Calculated properties

Crystal  Symmetry  Theory  Absorption threshold for vertical transitions at α = 1 μm⁻¹ [eV]  Theoretical absorption edge offset above E_g [eV]  Absorption threshold for vertical transitions at α = 10 μm⁻¹ [eV]  α_dir(589 nm) [per μm]  Ideal solar cell efficiency for a 0.5 μm thick absorber with direct absorption only [%]
trigonal Cs₃AgCo₂Cl₈  P3̄m1, No. 164  r2SCAN+U+rVV10 shifted to the HSE06 gap  4.43  0.33  4.73  0.00  0.0
orthorhombic Na₃PO₂S₂  Pbca, No. 61  r2SCAN shifted to the HSE06 gap  4.93  0.28  5.46  0.00  0.0
monoclinic CsTlV₂O₆  C2/c, No. 15  r2SCAN shifted to the HSE06 gap  4.12  0.19  4.16  0.00  0.0
orthorhombic LiBi₃O₄Cl₂  Amm2, No. 38  r2SCAN shifted to the HSE06 gap  4.11  0.52  4.81  0.00  0.0
triclinic C₂₄H₄₂Br₂N₂S₂Si₂  P1̄, No. 2  r2SCAN+rVV10 shifted to the HSE06 gap  3.48  0.07  3.48  0.00  0.6
rhombohedral Na₂HfCl₆  R3̄, No. 148  r2SCAN+rVV10 shifted to the HSE06 gap  5.61  0.09  5.75  0.00  0.0
monoclinic CuGaF₆  C2/m, No. 12  r2SCAN+rVV10 shifted to the HSE06 gap  4.00  0.10  4.06  0.00  0.0
InAlS3  P61  r2SCAN shifted to the HSE06 gap  3.59  0.15  3.94  0.00  0.9